Simulation summary

compound; space group; method; remark; result
MoPt₃Zn₂; P4/mmm, #123; r²SCAN; -; "V_zz(Zn) -2.38 ×10²¹ V/m²; asymmetry parameter η of the Zn EFG tensor 0.00; Zn quadrupolar coupling magnitude 7.03 MHz; highest-frequency Zn NQR line 2.11 MHz"
Nd₅As₄O₁₂Cl₃; P2/c, #13; r2SCAN shifted to the HSE06 gap; 4f levels left out; "optical absorption edge at 1 μm⁻¹ (direct transitions only) 5.11 eV; calculated absorption edge offset above E_g 0.12 eV; optical absorption edge at 10 μm⁻¹ (direct transitions only) 5.32 eV; direct contribution to the absorption coefficient at 589 nm 0.00 per μm; ideal solar conversion efficiency of a 0.5 micron thick PV cell without phonon-assisted absorption 0.0 %"
Hg3UBr6; Pnnm; r2SCAN+rVV10; -; ΔH_f -0.94 eV/atom
BaSrInSn; Amm2; r²SCAN; -; resistivity × MFP, worst axis 386 ×10⁻¹⁶ Ω m²